First-principles data

## NaLi2Ca6N3Te3 in C2/m
HSE06 results
mixing energy relative to LiCa2NTe and NaCa2NTe in the P4/mmm structure: 0.066 meV per atom

## monoclinic NZr6 in C2/m, substitutional As on the N site, substitution level 1/4
MACE-MPA-0 (machine-learned potential) results
ΔE_sub: 3.33 eV

## Zr3C2 in R-3m, (11-20) surface, 6.6 Å film
LDA results
WF: 2.82 eV

## cubic O3SrTi in Pm-3m, neutral O vacancy, vs. pure elements, 40 atoms/cell
PBEsol results
remark: doubtful
energy of formation: 5.35 eV

## tetragonal Al3CoRh2(101) in P4/mmm, 11.1-Å-thick slab
HSE06 results
remark: doubtful
WF: 3.91 eV

## Ti3Mo5 in C2/m, (010) surface, 11.2 Å film
r2SCAN results
specific surface energy: 2.51 J m⁻²

## trigonal InSb5Te9 in P3m1, neutral Te vacancy (site 3 of 9), vs. pure elements, 45 atoms/cell
HSE06 results
remark: doubtful: it includes the strain energy of another functional's geometry
energy of formation: 1.54 eV

## BaIr2As2 in I4/mmm, (101) surface, 15.4 Å film
HSE06 results
calculated band gap: 0.00 eV